With r²SCAN-L, we obtain for a neutral Va_O center in F4H4O2RbV (space group C2/c) (calculated in a cell of 24 atoms) a cell spin magnetic moment of 4 Bohr magnetons and a highest spin magnetic moment among all atomic sites of 1.839 Bohr magnetons.
With PBEsol, we obtain for a neutral Ti_i center in Nb2O8TiZn (space group P2) (calculated in a cell of 24 atoms) (remark: doubtful: the moment doesn't fit the electron count, so bands are partly filled on this k-mesh) a cell spin magnetic moment of 1.317 Bohr magnetons and a highest spin magnetic moment among all atomic sites of 0.289 Bohr magnetons.